Calculated properties

| compound | space group | system | method | remark | result |
|---|---|---|---|---|---|
| MnNiP4 | P2/m | - | SevenNet-l3i5 (machine-learned potential) | without LO-TO splitting | highest zone-center phonon frequency 385 cm-1 |
| Hf2V3Co | R-3m | -2% [11-20] uniaxial strain | PBEsol | - | lowest optical phonon at the zone centre (negative if imaginary) 113.2 cm⁻¹ |
| Mg2Zn2Se3Te | Cm | - | PET-OMAD-S (machine-learned potential) | - | shear modulus (Hill average) 17.93 GPa; Young's modulus (Hill average) 47.95 GPa; Poisson's ratio (Hill average) 0.337; longitudinal speed of sound in a polycrystal 4.075 km/s; transverse speed of sound in a polycrystal 2.020 km/s; elastic Debye temperature 228.8 K |
| CsIn4I5 | I4/m | - | r2SCAN | - | hole mass (harmonic mean over directions) 0.679 m_e |